DFT results

formula & case & theory & remark & initial-state Ga 2p BE shift vs. the perfect crystal (avg. of 2 atoms, 3.0 Å from defect center) [eV] & initial-state Ga 2p BE shift vs. the perfect crystal (avg. of 2 atoms, 3.1 Å from defect center) [eV] & initial-state ΔBE(Ga 2p) vs. defect-free crystal (single atom at r = 3.2 Å from defect center) [eV] & initial-state Ga 2p BE shift vs. the perfect crystal (avg. of 2 atoms, 3.3 Å from defect center) [eV] & initial-state ΔBE(Ga 2p) vs. defect-free crystal (single atom at r = 3.4 Å from defect center) [eV] \\
\hline
beta-Ga2O3 & sodium at the gallium position (NaGa), defect charge -2, Ga site with CN = 6, host d(Ga–O) = 1.94–2.07 Å & r2SCAN meta-GGA & such values missed their lab check, which had only other elements & -0.95 & -0.87 & -0.74 & -0.84 & -0.89 \\